- amorphous SiO2 with an areal OH density of 4.1 groups/nm², reaction O-H* + O-VO(OiPr)2* → (O)2VO(OiPr)* + iPrOH (later ligand exchange; following O-H* + VO(OiPr)3 → O-VO(OiPr)2* + iPrOH; the grafted V is bonded to one O of the surface), A = 1.45 nm² per surface cell: r2SCAN+rVV10 (remark: this method missed its lab check on barriers; one patch of a glass that a learned potential made) activation barrier 0.66 eV, reverse barrier (from the adsorbed products) 0.21 eV, overall barrier (largest rise from any state to a later one, desorption included) 1.17 eV
- clean AlN(10-10), ordered monolayer of the amine C6H7N (R-NH2 → RNH2*, R = phenyl), areal density 4.32 nm⁻², 2-molecule supercell: rev-vdW-DF2 (remark: this kind of calculation missed its lab check; such changes were mostly too negative; protons moved, so the layer isn't quite the equation's product) change in work function on coating (the step in the vacuum level, with no band bending) -0.47 eV
- amorphous In-Ga mixed oxide with a molar In-to-Ga ratio of 1:5, O atom (bonded to 1 In and 2 Ga; 2.61 Å from the defect) at an O vacancy holding one H (charge +1; as H on metal; the missing O was bonded to 1 In and 2 Ga; nearest metals Ga at 1.7 Å, Ga at 1.8 Å, In at 2.6 Å, Ga at 3.3 Å and In at 3.7 Å): r2SCAN (remark: such values missed their lab check; a learned potential made the glass) quadrupole coupling C_Q of ¹⁷O 6.18 MHz, field-gradient asymmetry η 0.60
- clean (110)-oriented InP surface, reaction Te(C2H5)2(g) → TeC2H5* + C2H5* (dissociative adsorption; TeC2H5 goes to the In atom and C2H5 to the P atom) at two bonded surface atoms (bare In and bare P), in-plane supercell area of 1.47 nm²: transition-state theory on HSE06-D3(BJ)//r2SCAN+rVV10 (remark: r2SCAN+rVV10 missed its lab check on barriers) log10 of the rate constant of crossing the barrier in s⁻¹ (from the adsorbed state, 400 °C) -1.3, log10 of the rate constant of crossing the barrier in s⁻¹ (from the adsorbed state, 550 °C) 1.5, log10 of the rate constant of crossing the barrier in s⁻¹ (from the adsorbed state, 700 °C) 3.5